Within r2SCAN+rVV10 with HSE06 band edges, the P vacancy (VP) in triclinic AlK3P2 (P-1) (Wyck. 2i, x/a = 0.41, y/b = 0.41, z/c = 0.96) (remark: further charges may be stable) is found to have a (3+/2+) level relative to the valence band maximum of 0.19 eV, a (3+/2+) level's depth below the conduction band minimum of 1.22 eV, a (2+/1+) level relative to the valence band maximum of 0.71 eV, a (2+/1+) level's depth below the conduction band minimum of 0.70 eV, a (1+/0) level relative to the valence band maximum of 1.36 eV and a donor ionization energy (1+/0) of 0.04 eV. A Br-on-O antisite (BrO) in monoclinic Rb2OHBr (P21/m) was studied in DD-RSH-CAM, where its (1+/0) level relative to the valence band maximum equals 5.23 eV, its donor ionization energy (1+/0) equals 2.41 eV, its acceptor ionization energy (0/1-) equals 5.58 eV and its (0/1-) level's depth below the conduction band minimum equals 2.06 eV. Within HSE06, the (001) surface of X2-Lu2SiO5 (C2/c) (ending in Lu over O, from the bulk band edges) is found to have an ionization potential (IP) of 6.0 eV. B vacancy in BaGa(BO3)F2 (P63/m) was studied in r2SCAN with HSE06 band edges (remark: further charges may be stable), where its E_ZPL (hole capture, initial charge -3) equals 4.05 eV, its relaxation energy for hole capture in charge state -3 equals 1.11 eV, its mean energy of the phonons coupled to hole capture by a centre of charge -3 equals 37 meV, its lower bound on the HR factor for hole capture at charge -3 equals 30.3, its classical barrier for nonradiative hole capture in charge state -3 equals 1.94 eV and its emission peak energy for radiative hole capture in charge state -3 equals 2.93 eV. Interstitial Hf (Hf(i)) in triclinic ordered Hf0.875Zr0.125O2 (P1) (under the most favorable growth conditions for the defect) was studied in r2SCAN with HSE06 band edges, where its formation energy for EF in the middle of the band gap equals 1.77 eV. a (1 1 -1)-oriented monoclinic ordered Sc0.25Ga0.75N surface (Cm) (Ga2N2 termination above ScGaN2, from the bulk band edges) was studied in HSE06, where its E_vac − E_CBM equals 3.5 eV. Interstitial F (F(i)) in triclinic barium hexafluoroantimonate (P-1) (under the most favorable growth conditions for the defect) was studied in r2SCAN+rVV10 with HSE06 band edges, where its formation energy for EF in the middle of the band gap equals 1.77 eV. Within r2SCAN with HSE06 band edges, F on O's site in Ba4SrO5 (I4/m) (site 2b at 0 0 0.5) is found to have a (1+/0) level relative to the valence band maximum of 3.49 eV and a donor ionization energy (1+/0) of 0.00 eV.